InAl4As4Sb (R3m)
functional: r2SCAN meta-GGA
formation enthalpy: -0.48 eV atom⁻¹

ordered Mg0.5Zn0.5S0.5Se0.5 (No. 160)
functional: r2SCAN meta-GGA
formation enthalpy: -1.24 eV atom⁻¹